Calculated properties

When Yb2SiO4(CO3) (space group P-1, No. 2) is calculated with r2SCAN meta-GGA, the shortest C–O distance is 1.28 Å, the shortest Si–O distance is 1.61 Å and the shortest Yb–O distance is 2.20 Å.
When Ti2TaAg (space group P4/mmm, No. 123) is calculated with r2SCAN meta-GGA, the shortest Ti–Ta distance is 2.90 Å and the shortest Ti–Ag distance is 2.92 Å.
We ran r2SCAN meta-GGA on KPbPdF6 (space group Imma) and found that its shortest Pd–F distance is 1.96 Å, its shortest Pb–F distance is 2.41 Å and its shortest K–F distance is 2.73 Å.
When Ni3VO4(AsO4) (space group C2/m, No. 12) is calculated with r²SCAN+U, the shortest As–O distance is 1.69 Å, the shortest V–O distance is 1.70 Å and the shortest Ni–O distance is 2.00 Å.
We ran r²SCAN+U on SrCrAmO4 (space group I4mm) and found that its shortest Cr–O distance is 1.92 Å, its shortest Am–O distance is 2.29 Å and its shortest Sr–O distance is 2.40 Å.
When BaCu2In (space group R-3m, No. 166) is calculated with r2SCAN meta-GGA, the shortest Cu–In distance is 2.63 Å and the shortest Ba–Cu distance is 3.18 Å.
When Co(VO)2(PO4)2·4H2O (space group P-1, No. 2) is calculated with r²SCAN+U, the shortest H–O distance is 0.98 Å, the shortest P–O distance is 1.54 Å, the shortest V–O distance is 1.60 Å and the shortest Co–O distance is 2.06 Å.
When Rb3Ca2CuCl9 (space group C2/m, No. 12) is calculated with r²SCAN+rVV10, the shortest Cu–Cl distance is 2.25 Å, the shortest Ca–Cl distance is 2.66 Å and the shortest Rb–Cl distance is 3.29 Å.
We ran r2SCAN meta-GGA on Cr2NiB2 (space group P4/mbm, No. 127) and found that its shortest B–B bond length is 1.76 Å, its shortest Ni–B distance is 2.14 Å and its shortest Cr–B distance is 2.23 Å.
When K4MgPu3O12 (space group Im-3m, No. 229) is calculated with r²SCAN+U, the shortest Pu–O distance is 1.96 Å, the shortest Mg–O distance is 2.24 Å and the shortest K–O distance is 2.96 Å.
We ran r2SCAN meta-GGA on MnNiIr2 (space group I4/mmm) and found that its shortest Mn–Ir distance is 2.62 Å and its shortest Ni–Ir distance is 2.62 Å.
We ran r2SCAN meta-GGA on Ra3Y2Cu2PtO10 (space group C2/m) and found that its shortest Cu–O distance is 1.96 Å, its shortest Pt–O distance is 2.01 Å, its shortest Y–O distance is 2.28 Å and its shortest Ra–O distance is 2.57 Å.
We ran r²SCAN+U+rVV10 on Pb2FeO2BrCl (space group Cm, No. 8) and found that its shortest Fe–O distance is 1.95 Å, its shortest Pb–O distance is 2.32 Å, its shortest Fe–Cl distance is 2.63 Å and its shortest Fe–Br distance is 2.80 Å.
When Ca3YSc3Te8 (space group R-3m, No. 166) is calculated with r²SCAN+rVV10, the shortest Sc–Te distance is 2.95 Å, the shortest Y–Te distance is 3.08 Å and the shortest Ca–Te distance is 3.11 Å.
When Ba2TaN3 (space group Cmcm, No. 63) is calculated with r2SCAN meta-GGA, the shortest Ta–N distance is 1.92 Å and the shortest Ba–N distance is 2.64 Å.
When Zr2Ti4Au3N3 (space group C2/c, No. 15) is calculated with r2SCAN meta-GGA, the shortest Ti–N distance is 2.07 Å, the shortest Zr–N distance is 2.30 Å and the shortest Ti–Au distance is 2.82 Å.
We ran r2SCAN meta-GGA on Nd2CuScS5 (space group Cmc2_1, No. 36) and found that its shortest Cu–S distance is 2.26 Å, its shortest Sc–S distance is 2.47 Å and its shortest Nd–S distance is 2.84 Å.
We ran r2SCAN meta-GGA on Cs2NaAlH6 (space group R-3m) and found that its shortest Al–H distance is 1.77 Å, its shortest Na–H distance is 2.30 Å and its shortest Cs–H distance is 3.05 Å.
When Li4BaB2N4 (space group P-1) is calculated with r2SCAN meta-GGA, the shortest B–N distance is 1.33 Å, the shortest Li–N distance is 1.96 Å and the shortest Ba–B distance is 2.83 Å.
When Sr4HfN4 (space group P-1, No. 2) is calculated with r2SCAN meta-GGA, the shortest Hf–N distance is 2.07 Å and the shortest Sr–N distance is 2.56 Å.
When Y2AgGa3 (space group Fmmm) is calculated with r2SCAN meta-GGA, the shortest Ga–Ga bond length is 2.50 Å, the shortest Ag–Ga distance is 2.57 Å, the shortest Y–Ag distance is 3.14 Å and the shortest Y–Ga distance is 3.14 Å.
We ran r2SCAN meta-GGA on FrIn(SeO4)2 (space group P-3, No. 147) and found that its shortest Se–O distance is 1.62 Å, its shortest In–O distance is 2.15 Å and its shortest Fr–O distance is 3.23 Å.
When LiAcBe2H8 (space group P-3, No. 147) is calculated with r2SCAN meta-GGA, the shortest Be–H distance is 1.41 Å, the shortest Li–H distance is 1.96 Å and the shortest Ac–H distance is 2.50 Å.
We ran r²SCAN+rVV10 on Fr3TlO2 (space group P2_1/m, No. 11) and found that its shortest Tl–O distance is 2.22 Å and its shortest Fr–O distance is 2.90 Å.